First-principles data

Within r²SCAN+rVV10, a Cl atom (bonded to 3 Ti of the surface) of the adsorbed product of the step MoCl5 → MoCl4* + Cl* on bare (0001)-oriented titanium surface (θ = 0.84 nm⁻²) (remark: the product may have lower forms) is found to have a minimum adsorbate–substrate bond length d(Cl–Ti) of 2.45 angstrom, a longest adsorbate–surface Cl–Ti bond of 2.53 angstrom and a height z (z = 0 at the top heavy atom of the adsorbate-free surface) of 1.9 angstrom.